GaC2H6TeCl in P1, #1 by r2SCAN+rVV10 -> crystallographic density D_x 2.76 g cm⁻³, energy relative to competing phases 27 meV per atom, cohesive energy per atom 3.68 eV atom⁻¹
GeNa2O3 in Cmc21, #36 by PBEsol -> crystallographic density D_x 3.32 g cm⁻³, energy relative to competing phases -53 meV per atom; vs expt.: density = 3.31 g/cm³ (orthorhombic)